## H-terminated Si(111) (one H per surface Si atom), recoil ejection of SiH from the surface, kick along the outward normal to the group SiH as a whole, which has 3 Si-Si bonds to the surface and whose Si lies 1.50 Å below the highest atom, 1.15 nm² cell at 0 K, one trajectory after a recoil of 8.74 eV
r2SCAN molecular dynamics results
increase in potential energy at t = 7.2 fs: 1.02 eV
increase in potential energy at t = 15.06 fs: 3.25 eV
increase in potential energy at t = 25.26 fs: 5.52 eV
increase in potential energy at t = 37.77 fs: 6.70 eV
increase in potential energy at t = 56.36 fs: 7.09 eV
increase in potential energy at t = 79.9 fs: 7.63 eV